Calculated properties

crystal; case; functional; remark; result; experiment
CaHCl(001) covered by TbHg(100); -; r²SCAN+rVV10; this method failed a lab check: work of separation; ideal work of separation 0.78 J/m^2; -
In/Si(110) interface; -; r²SCAN with HSE06 band edges; -; "Ec − EF at the interface 0.71 eV; EF − Ev at the interface 0.41 eV"; In on Si: Schottky barrier for electrons = 0.66 eV (n-type Si, electrochemically deposited polycrystalline metal, I-V)
Pnma Ir3Si4(100) on Pnma GeS(100); -; r²SCAN+rVV10; -; "closest atomic contact across the interface 2.19 Å; dipole-induced potential shift at the interface 0.39 eV"; -
KNbO3/BiGaO3 heterojunction, (001) orientation, at the in-plane lattice constant of PbTiO3; -; a dielectric-dependent hybrid + SOC; this method failed a lab check: barrier for electrons; barrier height for electrons going from KNbO3 to BiGaO3 0.850 eV; -
substitutional Ru on the Ti site at the C49-TiSi2(010)/Si0.5Ge0.5(001) interface; 1.62×10¹⁴/cm²; DFT (r2SCAN); "an idealized interface; this method failed its lab check"; "ΔE_seg from C49-TiSi2 -1.83 eV; change in electron barrier height upon doping -0.02 eV"; -
rhombohedral MoS2(0001) covered by FePt(101); -; r²SCAN+rVV10; this method failed a lab check: work of separation; ideal work of separation 1.22 J/m^2; -
W3Ir/a-HfSiO4 stack; -; DFT (r2SCAN); a learned potential made the glass; "Φm,vac (separated metal slab) 4.272 eV; ideal work of separation with unrelaxed surfaces 1.974 J/m^2"; -
MgTa2O6(100)/GeSe(100); -; r²SCAN+rVV10 with HSE06 band edges; -; "barrier height for holes going from MgTa2O6 to GeSe -3.95 eV; barrier height for electrons going from GeSe to MgTa2O6 -0.84 eV"; -
hexagonal Si3N4(10-10) covered by CaAg(001); -; r²SCAN+rVV10; -; "closest atomic contact across the interface 2.34 Å; dipole-induced potential shift at the interface -2.25 eV"; -
crystalline Ti3ZrN4/a-ZrO2 stack, with 7 O/nm² at the interface; -; DFT (r2SCAN); a learned potential made the glass; Φm,vac (separated metal slab) 5.435 eV; -
P6/mmm TiB2(0001) on P42/nmc HfO2(001); -; r²SCAN+rVV10; this method failed a lab check: work of separation; ideal work of separation 3.30 J/m^2; -
P2/c ScTaO4(010) on P-3m1 Rb2PtC2(11-20); -; r²SCAN+rVV10; -; "ideal work of separation 0.80 J/m^2; closest atomic contact across the interface 2.70 Å; dipole-induced potential shift at the interface 1.14 eV"; -
DyCl3(001) covered by monoclinic Al2O3(100); -; r²SCAN+rVV10; -; "ideal work of separation 0.22 J/m^2; closest atomic contact across the interface 2.90 Å; dipole-induced potential shift at the interface 0.12 eV"; -
Im-3m Ta(110) on R3c LiTaO3(11-20); -; r²SCAN+rVV10; this method failed a lab check: work of separation; ideal work of separation 2.72 J/m^2; -
HfSiS(001)/InGa3N4(010) [wurtzite (11-20)] interface; -; r²SCAN+rVV10 with HSE06 band edges; this method failed a lab check: a barrier's change between two metals on one substrate; "Ec − EF at the interface 0.96 eV; EF − Ev at the interface 1.23 eV"; -
monolayer WSSe (S side down) on TiS2; -; r²SCAN+rVV10 with HSE06 band edges; this method failed a lab check: a barrier's change between two contacts, against spectra; "Ec − EF at the interface 1.711 eV; EF − Ev at the interface 0.219 eV"; -